formula & symmetry & system & functional & remark & result \\
\hline
hydroxylated α-Al2O3(0001), with 15.3 bridging OH per nm² & - & band of the antisymmetric deformation of CH3 bonded to Si (6 modes per cell) at the reacting site before the step O-SiMe3* + ZnEt2 → O-ZnEt* + SiMe3Et (earlier: SiMe3(NMe2) binds at O-H and loses NMe2 as HNMe2), 1.4 nm² cell & GGA-PBEsol & not checked against measurements; rough, from few k-points & integrated IR absorption intensity per cell, summed over both in-plane polarisations 3.9 km/mol \\
wurtzite Al0.75Sc0.25N with Hf on 2.08% of the cation sites and C on 2.08% of the anion sites & - & stress-free, one quasi-random Al35Sc12HfCN47 cell, uniform polarization reversal through the layered hexagonal structure & LDA & the same calculation in r2SCAN+rVV10 missed its lab check; real films switch at far lower fields & E$_c$,int from the path's maximum slope, forward direction 11.2 MV/cm; E$_c$ (intrinsic, max. path slope, backward) 11.8 MV/cm \\
exchange reaction MoI$_4$(g) + SiH$_2$Cl$_2$(g) → MoHI$_3$(g) + SiHCl$_2$I(g) & - & - & ωB97X-D3(BJ) & - & length of the first reactant's molybdenum–iodine bond undergoing reaction 2.53 Å; Mo–I Mayer bond order in the first reactant (reacting bond) 1.28; Hirshfeld charge of Mo in the first reactant 0.34 e; Si–H bond length (reacting bond, second reactant) 1.47 Å; Mayer bond order in reactant 2 of the Si–H bond involved in the reaction 0.94; Hirshfeld charge on Si in the second reactant 0.35 e \\
initially bare GaAs(110), after adsorbing 5.9 H per nm² & - & 1.35 nm² cell & r2SCAN+rVV10 & from a provisional projection & initial-state average ICOHP of the back bonds to Ga left unbroken, for surface As that gains 1 added H neighbors -5.25 eV; ⟨ICOHP⟩ of intact As–Ga backbonds, after modification, surface As with 1 added H -4.91 eV \\
oxygen vacancy in amorphous Al–Sn–Zn–O (Al:Sn:Zn = 1:2:4) & - & n = 12 electron-trap sites, E$_F$ = E$_{CBM}$ & r²SCAN & a learned potential made the glass; not checked against measurements & fraction of sites for which q = +2 is the stable charge state 50 %; fraction of sites for which q = 0 is the stable charge state 50 % \\
rutile SnO$_2$ & P4$_2$/mnm, No. 136 & Y$_{\mathrm{Sn}}$, charge +1, S = 1, approximately C2v symmetry & r2SCAN on HSE06 geometries & - & spin population summed over all O atoms 2.06 electrons; spin population summed over all Sn atoms -0.04 electrons; spin population summed over all Y atoms -0.01 electrons \\
amorphous In-Ga-O with In:Ga = 2:1 & - & In atom (bonded to 5 O; 3.87 Å from the defect) at an O vacancy holding two H (charge 0; as two H on metals; the missing O was bonded to 4 In; nearest metals In at 2.2 Å, In at 2.2 Å, In at 2.3 Å, In at 2.4 Å and Ga at 3.7 Å) & r²SCAN & such values missed their lab check, which had only other elements; a learned potential made the glass & QCC C_Q for In-115 -138 MHz; η (EFG) 0.35 \\
cubic SrTiO$_3$ (Pm-3m) with Cl at 2.08% of the O positions and a dopant density of 1.0 × 10²¹ /cm³ & - & without spin-orbit coupling, periodic arrangement of neutral dopant atoms, undoped bulk r2SCAN cell dimensions & TASK on r2SCAN geometries & the same calculation in HSE06 missed its lab check; forms that distort the whole host were lower & optical effective mass m*$_{opt}$ from rigidly filling the undoped host's conduction band with as many electrons 0.761 m_e; unscreened plasmon energy of the undoped host at matched electron density in the rigid-band approximation (RBA) 1.38 eV \\
otherwise H-covered Ge(110) & - & band of the scissor of BH2 bonded to two Ge (one mode per cell) at the reacting site after the step B2H6(g) → BH3* + BH3(g) (at two bonded surface atoms (bare Ge and bare Ge)), 1.4 nm² cell & r2SCAN+rVV10 & the product may have lower forms & band position (harmonic approximation) 1060 cm^-1; ν̃_harm with H replaced by ²H 788 cm^-1 \\
non-crystalline HfO$_2$ layer over a non-crystalline In$_3$GaZn$_2$O$_8$ underlayer & - & Hf atom (bonded to 6 O at 1.98 to 2.28 Å; 3.0 Å from the defect's centre; 1.7 Å into the amorphous HfO2 from the interface) at N on O's site with added H (charge +6; 1.2 Å into the amorphous In3GaZn2O8 from the interface) in a stack & PBEsol ΔSCF on HSE06 geometries & atoms' shifts narrowly missed their lab check; one small model of the interface; includes a wider rearrangement of the stack; atoms move off their sites; the frozen core made Hf's shifts 21% too large in test molecules & Hf 4f CLS vs. the same atom with the defect absent 1.32 eV; Hf 4f chemical shift due to initial-state effects, relative to the same atom in the defect-free system 1.31 eV; final-state component of the Hf 4f CLS vs. the same atom in the defect-free cell 0.01 eV \\
amorphous Ga-Zn-O with Ga:Zn = 1:1 & - & Zn atom (neighbours O at 1.88, 1.93, 1.99 and 2.07 Å; nearest metal Zn at 2.63 Å), melt-quench model no. 3, without defects & LAK ΔSCF on r2SCAN geometries & not checked against measurements; a learned potential made the glass & Zn 2p BE shift vs. mean Zn BE of the defect-free film 0.02 eV \\
HfO$_2$ & Pca2$_1$, No. 29 & Sc$_{\mathrm{Hf}}$, charge 0, spin 1/2, about C1 symmetry, nucleus: O with 3 Hf at 2.03 to 2.21 Å, 2.59 Å from the atom with the most spin & HSE & a lower, rearranged state exists; the electron may be partly the host's own & net p-electron spin within the atom's projector augmented-wave sphere 0.070 electrons \\
surface reaction Si$_3$H$_8$_ad → SiH$_3$SiHSiH$_3$_ad + H_ad on Si-terminated Mo$_3$Si(110) in the presence of 8.9 coadsorbed Cl per nm² & - & surface cell area 1.35 nm² & harmonic transition-state theory on optB88-vdW//rev-vdW-DF2 & the same calculation in rev-vdW-DF2 missed its lab check on clean surfaces' barriers; the layer rearranges into a higher form than its reference, and a lower one may exist; the saddle has no imaginary mode on a rigid slab; the barrier may be too low, as DFT didn't follow the whole path; the saddle is mainly another motion than the bond's breaking & log10 of the backward rate constant in site⁻¹ s⁻¹ at 300 °C and unit coverages -3.6 \\
GaN & - & Fe$_{\mathrm{Ga}}$–Li$_{\mathrm{Ga}}$ center, charge 0, spin 5/2, about C1 symmetry, nucleus: N with 3 Ga at 1.94 to 1.96 Å and 1 Li at 2.30 Å, 3.84 Å from the atom with the most spin & DD-PBE0 on HSE06 geometries & the ground state is unsure; may be spin-contaminated & ¹⁴N isotropic hyperfine coupling constant 4.81 MHz; dipolar hyperfine coupling T of ¹⁴N (A∥ = A$_{iso}$ + 2T) 6.94 MHz; ¹⁴N nuclear quadrupole coupling constant 4.11 MHz; N↑ − N↓ in the atom's Voronoi cell 0.742 electrons \\
V_O–F complex near the a-SiO$_2$/a-InGaZnO$_4$ interface, model 2 & - & distance from interface 1 into the amorphous InGaZnO$_4$: 2.3 Å & HSE & one site in one model; the defect moves or rebonds away from this site; an unsure charge correction; a lower structure may be missing; not checked against measurements & binding energy (positive if bound) relative to interstitial F 7.0 Å into the amorphous InGaZnO$_4$, Fermi level at the VBM of amorphous InGaZnO$_4$ 0.36 eV \\
ZrB$_2$ & P6/mmm, No. 191 & Nb in solid solution, rich limits from the elemental reference phases or the onset of spontaneous vacancy formation, neglecting secondary compound phases & RPBE on r2SCAN geometries & the same calculation in r2SCAN missed its lab check; may not be converged with the cell's size; this route is in doubt & activation energy for Zr-vacancy-mediated diffusion at equilibrium under Zr-rich conditions, referenced to the most stable site 11.18 eV; B-rich equilibrium activation enthalpy of diffusion via V_Zr, with its most stable site as the zero of energy 8.20 eV \\